Compound	Space group	Case	Theory	Remark	Result
lanthanum lutetium oxide LaLuO₃	P3m1	-	PBEsol	-	lowest ω_opt(Γ) (< 0 if imaginary) 99.61 cm^-1; direction-averaged optical dielectric constant 4.779; direction-averaged n(0) 2.186; refractive index difference n_e − n_o -0.034
AlFeCo2	P4/mmm	-	PBEsol	-	theoretical band gap 0.0 eV
platinum nickel silicide PtNi₃Si₄	R3	-	LDA	doubtful: it includes the strain energy of another functional's geometry	formation enthalpy -0.4 eV per atom
ordered Hf₀.₆₂₅Zr₀.₃₇₅N	Cm	uniaxial [010] strain of -1%	PBEsol	-	volume per atom 11 A^3/atom
V₆GaSn intermetallic	Pm3̄	antiferromagnetic order between adjacent (111) planes	LDA	doubtful: it includes the strain energy of another functional's geometry	energy difference E − E_FM (reference initialized as FM) -0.73 meV per V atom
B2 AlIr	Pm3̄m	-	PBE	doubtful	density of states within about 0.2 eV of the Fermi energy 0.242 states/eV per atom
scandium aluminum nitride Sc₂AlN₃	P3̄m1	-	PBE	-	formation enthalpy -1.6 eV per atom
ordered TiS₁.₅Se₀.₅	P3m1	-	r2SCAN	-	density of states within about 0.2 eV of the Fermi energy 0.160 states/eV per atom